formula & space group & system & functional & result \\
\hline
MgZnGaS3Cl & P2/c & - & hybrid DFT (HSE06) & computed band gap 3.91 eV \\
Au2Sn3 & P63/mmc & - & DFT (r2SCAN) & density 10.22 g/cm³; energy above competing phases 30 meV/atom; cohesive energy 3.37 eV/atom; states at Fermi level 0.40 per eV per atom \\
Ag6Al8S15 & F23 & (110) surface & r2SCAN+rVV10 & ionization energy 4.64 eV \\
Cu4TiTe2S2 & Fmm2 & - & hybrid DFT (HSE06) & computed least direct gap 1.71 eV; density 5.46 g/cm³; energy above competing phases 60 meV/atom \\